{"compound": "TaCoAl5", "space_group": "P4/mmm", "method": "DFT-PBEsol", "remark": "without LO-TO splitting", "top zone-centre optical mode [cm⁻¹]": 391}
{"compound": "cubic antiperovskite Ca3GeO", "space_group": "Pm-3m", "method": "DFT-PBEsol", "remark": "without LO-TO splitting", "top zone-centre optical mode [cm⁻¹]": 343}
{"compound": "BaMgAl", "space_group": "I4/mmm", "method": "HSEsol", "remark": "without LO-TO splitting", "top zone-centre optical mode [cm⁻¹]": 295}
{"compound": "Ta2Ag", "space_group": "I4/mmm", "method": "AM05", "remark": "without LO-TO splitting", "top zone-centre optical mode [cm⁻¹]": 178}
{"compound": "BeGaAlTe4", "space_group": "I-4", "method": "PET-MAD-S 1.6+D3(BJ) (machine-learned potential)", "remark": "without LO-TO splitting", "top zone-centre optical mode [cm⁻¹]": 449}
{"compound": "TlCu3O2", "space_group": "P2", "system": "at 5 GPa", "method": "DFT-PBEsol", "remark": "without LO-TO splitting", "top zone-centre optical mode [cm⁻¹]": 709}
{"compound": "Ga2Al3As3Sb2", "space_group": "Imm2", "system": "-1.5% biaxial strain in the (001) plane", "method": "DFT-HSE06", "remark": "without LO-TO splitting", "top zone-centre optical mode [cm⁻¹]": 381}
{"compound": "ordered Hg0.5Cd0.5S0.5Te0.5", "space_group": "R3m", "method": "DFT-PBEsol", "remark": "without LO-TO splitting", "top zone-centre optical mode [cm⁻¹]": 257}
{"compound": "Ga4NP2Sb", "space_group": "P3m1", "system": "-1% uniaxial strain along [1-100]", "method": "DFT-r2SCAN", "remark": "without LO-TO splitting", "top zone-centre optical mode [cm⁻¹]": 602}
{"compound": "chalcopyrite ZnSnP2", "space_group": "I-42d", "system": "+0.8% uniaxial strain along [001]", "method": "DFT (LDA)", "remark": "without LO-TO splitting", "top zone-centre optical mode [cm⁻¹]": 359}
{"compound": "RbBrCl2", "space_group": "P63/mmc", "method": "PET-MAD-S 1.6 (machine-learned potential)", "remark": "without LO-TO splitting", "top zone-centre optical mode [cm⁻¹]": 272}
{"compound": "ordered Sc0.5In0.5N", "space_group": "Cm", "method": "DFT-HSE06", "remark": "without LO-TO splitting", "top zone-centre optical mode [cm⁻¹]": 622}
{"compound": "HfPtS2Se2", "space_group": "P-3m1", "method": "BEEF-vdW", "remark": "without LO-TO splitting", "top zone-centre optical mode [cm⁻¹]": 310}
{"compound": "CaMgSbH", "space_group": "P4/nmm", "method": "PET-OMAD-S (machine-learned potential)", "remark": "without LO-TO splitting", "top zone-centre optical mode [cm⁻¹]": 794}
{"compound": "Sc2IrCu", "space_group": "Fm-3m", "system": "+0.8% biaxial strain in the (110) plane", "method": "DFT-r2SCAN", "remark": "without LO-TO splitting", "top zone-centre optical mode [cm⁻¹]": 270}
{"compound": "CaLi", "space_group": "Pm-3m", "method": "DFT-r2SCAN", "remark": "without LO-TO splitting", "top zone-centre optical mode [cm⁻¹]": 264}
{"compound": "TeSe3O", "space_group": "P1", "system": "-2% biaxial strain in the (010) plane", "method": "DFT-PBEsol", "remark": "without LO-TO splitting", "top zone-centre optical mode [cm⁻¹]": 551}
{"compound": "TaNbTi", "space_group": "Imma", "method": "DFT-PBEsol", "remark": "without LO-TO splitting", "top zone-centre optical mode [cm⁻¹]": 369}
{"compound": "KNCO", "space_group": "R3m", "method": "DFT-r2SCAN", "remark": "without LO-TO splitting", "top zone-centre optical mode [cm⁻¹]": 2267}
{"compound": "magnesium molybdate (MgMoO4)", "space_group": "Cmcm", "method": "PET-OMAD-S (machine-learned potential)", "remark": "without LO-TO splitting", "top zone-centre optical mode [cm⁻¹]": 945}
{"compound": "ordered In0.6Ga0.4P0.4Sb0.6", "space_group": "R3m", "method": "DFT-PBEsol", "remark": "without LO-TO splitting", "top zone-centre optical mode [cm⁻¹]": 311}
{"compound": "NiCoS2", "space_group": "R-3m", "method": "DFT-PBEsol", "remark": "without LO-TO splitting", "top zone-centre optical mode [cm⁻¹]": 434}
{"compound": "TiSnO4", "space_group": "I-4m2", "method": "DFT-r2SCAN", "remark": "without LO-TO splitting", "top zone-centre optical mode [cm⁻¹]": 781}
{"compound": "TiCoGe", "space_group": "P-62m", "system": "+2.4% biaxial strain in the (0001) plane", "method": "PET-OMat-S (machine-learned potential)", "remark": "without LO-TO splitting", "top zone-centre optical mode [cm⁻¹]": 291}